Calculated properties

ZrTaNi4Si4 (Cmmm, orthorhombic) by r2SCAN meta-GGA → theoretical density 7.864 g cm⁻³, mean nearest-neighbour distance 2.356 Å, unit-cell edge length a 5.167 Å, unit-cell parameter b 9.800 Å, lattice parameter c 5.165 Å, mean interatomic distance between tantalum and its 16 nearest neighbouring atoms 2.940 Å
Pd6CdGa (P-6m2, hexagonal) by DFT (PBEsol) → theoretical density 11.38 g cm⁻³, mean nearest-neighbour distance 2.750 Å, unit-cell edge length a 5.553 Å, lattice parameter c 4.484 Å, mean interatomic distance between cadmium and its 12 nearest neighbouring atoms 2.771 Å, mean interatomic distance between gallium and its 12 nearest neighbouring atoms 2.762 Å
NbMoHfTiO8 (P2, monoclinic) by r2SCAN meta-GGA → theoretical density 5.810 g cm⁻³, mean nearest-neighbour distance 1.972 Å, unit-cell edge length a 5.550 Å, unit-cell parameter b 5.553 Å, lattice parameter c 5.711 Å, ∠(a, c) of the conventional cell 118.1 deg
RbTl2ClBr2 (Cm, monoclinic) by HSE06 hybrid DFT → theoretical density 4.992 g cm⁻³, mean nearest-neighbour distance 3.326 Å, unit-cell edge length a 24.74 Å, unit-cell parameter b 4.768 Å, lattice parameter c 8.251 Å, ∠(a, c) of the conventional cell 109.5 deg
AuAlSe2 (I-42d, tetragonal) by HSE06 hybrid DFT → theoretical density 6.550 g cm⁻³, mean nearest-neighbour distance 2.457 Å, unit-cell edge length a 5.887 Å, lattice parameter c 11.17 Å, mean interatomic distance between gold and its 4 nearest neighbouring atoms 2.619 Å
Ni2PdCd4 (I4/mmm) by r2SCAN meta-GGA → theoretical density 9.791 g cm⁻³, mean nearest-neighbour distance 2.707 Å, unit-cell edge length a 3.017 Å, lattice parameter c 25.10 Å, mean interatomic distance between palladium and its 12 nearest neighbouring atoms 2.888 Å, mean interatomic distance between nickel and its 12 nearest neighbouring atoms 2.799 Å
FeAg6Cu2 (Fmmm) by DFT (PBEsol) → theoretical density 10.19 g cm⁻³, mean nearest-neighbour distance 2.678 Å, unit-cell edge length a 3.950 Å, unit-cell parameter b 11.47 Å, lattice parameter c 11.94 Å, mean interatomic distance between silver and its 12 nearest neighbouring atoms 2.795 Å
AgAuAl (Fmm2, orthorhombic) by DFT (PBEsol) → theoretical density 11.43 g cm⁻³, mean nearest-neighbour distance 2.705 Å, mean interatomic distance between gold and its 14 nearest neighbouring atoms 2.945 Å, mean interatomic distance between silver and its 14 nearest neighbouring atoms 2.956 Å
Cs2K2Na4TeSe3 (Pm, monoclinic) by HSE06 hybrid DFT → theoretical density 3.316 g cm⁻³, mean nearest-neighbour distance 3.162 Å, unit-cell edge length a 9.549 Å, unit-cell parameter b 4.947 Å, lattice parameter c 9.561 Å, ∠(a, c) of the conventional cell 117.4 deg
Sr2YTaO6 (I4/m, tetragonal) by HSE06 hybrid DFT → theoretical density 6.373 g cm⁻³, mean nearest-neighbour distance 2.135 Å, unit-cell edge length a 5.797 Å, lattice parameter c 8.391 Å, mean interatomic distance between strontium and its 12 nearest neighbouring atoms 2.938 Å
HfO (P-62m, hexagonal) by r2SCAN meta-GGA → theoretical density 12.98 g cm⁻³, mean nearest-neighbour distance 2.161 Å, mean interatomic distance between hafnium and its 3 nearest neighbouring atoms 2.200 Å
Hf2Fe2Ir4Co3NiGa4 (Fmm2, orthorhombic) by DFT (PBEsol) → theoretical density 13.62 g cm⁻³, mean nearest-neighbour distance 2.545 Å, unit-cell edge length a 7.956 Å, unit-cell parameter b 7.977 Å, lattice parameter c 13.46 Å, mean interatomic distance between cobalt and its 13 nearest neighbouring atoms 2.710 Å
Sr3PbZr4Se12 (Pm, monoclinic) by r2SCAN meta-GGA → theoretical density 5.601 g cm⁻³, mean nearest-neighbour distance 2.740 Å, unit-cell edge length a 9.124 Å, unit-cell parameter b 3.982 Å, lattice parameter c 14.55 Å, ∠(a, c) of the conventional cell 90.19 deg
TaRhCu4 (F-43m, cubic) by r2SCAN meta-GGA → theoretical density 11.85 g cm⁻³, mean nearest-neighbour distance 2.503 Å, unit-cell edge length a 6.707 Å, mean interatomic distance between copper and its 6 nearest neighbouring atoms 2.371 Å
Sn3Si2 (R3m, rhombohedral) by r2SCAN meta-GGA → theoretical density 4.771 g cm⁻³, mean nearest-neighbour distance 2.574 Å, unit-cell edge length a 4.331 Å, lattice parameter c 52.99 Å, mean interatomic distance between silicon and its 4 nearest neighbouring atoms 2.595 Å
BaMo2O6 (P-31m) by r2SCAN meta-GGA → theoretical density 5.117 g cm⁻³, mean nearest-neighbour distance 2.049 Å, unit-cell edge length a 5.359 Å, lattice parameter c 5.549 Å, mean interatomic distance between molybdenum and its 6 nearest neighbouring atoms 1.965 Å
Ca3LaPt2Si2 (Pm, monoclinic) by DFT (PBEsol) → theoretical density 6.099 g cm⁻³, mean nearest-neighbour distance 2.693 Å, unit-cell edge length a 5.595 Å, unit-cell parameter b 4.306 Å, lattice parameter c 8.263 Å, ∠(a, c) of the conventional cell 105.3 deg
MnZn12 (Im-3, cubic) by r2SCAN meta-GGA → theoretical density 7.184 g cm⁻³, mean nearest-neighbour distance 2.643 Å, unit-cell edge length a 7.294 Å, mean interatomic distance between zinc and its 11 nearest neighbouring atoms 2.725 Å
MnNiSe4 (C2/m, monoclinic) by rev-vdW-DF2 → theoretical density 6.272 g cm⁻³, mean nearest-neighbour distance 2.417 Å, unit-cell edge length a 12.10 Å, unit-cell parameter b 3.538 Å, lattice parameter c 6.164 Å, ∠(a, c) of the conventional cell 120.5 deg
Mg3SiGe (Pmc21, orthorhombic) by r2SCAN meta-GGA → theoretical density 2.980 g cm⁻³, mean nearest-neighbour distance 2.635 Å, unit-cell edge length a 4.065 Å, unit-cell parameter b 6.904 Å, lattice parameter c 6.897 Å, avg. NN distance (Si) 2.404 Å
TiOsRuSi (F-43m, cubic) by r2SCAN meta-GGA → theoretical density 11.36 g cm⁻³, mean nearest-neighbour distance 2.593 Å, mean interatomic distance between ruthenium and its 8 nearest neighbouring atoms 2.593 Å, mean interatomic distance between osmium and its 8 nearest neighbouring atoms 2.593 Å
Eu2Zn4SiGe3 (Amm2) by DFT (PBEsol) → theoretical density 7.289 g cm⁻³, mean nearest-neighbour distance 2.611 Å, unit-cell edge length a 5.930 Å, unit-cell parameter b 5.935 Å, lattice parameter c 10.51 Å, mean interatomic distance between silicon and its 5 nearest neighbouring atoms 2.464 Å
ZnMg3S4 (Fmm2, orthorhombic) by HSE06 hybrid DFT → theoretical density 2.521 g cm⁻³, mean nearest-neighbour distance 2.395 Å, mean interatomic distance between zinc and its 4 nearest neighbouring atoms 2.366 Å
InGa2Al2P3Sb2 (C2) by HSE06 hybrid DFT → theoretical density 4.346 g cm⁻³, mean nearest-neighbour distance 2.486 Å, unit-cell edge length a 5.820 Å, unit-cell parameter b 29.03 Å, lattice parameter c 5.831 Å, ∠(a, c) of the conventional cell 90.12 deg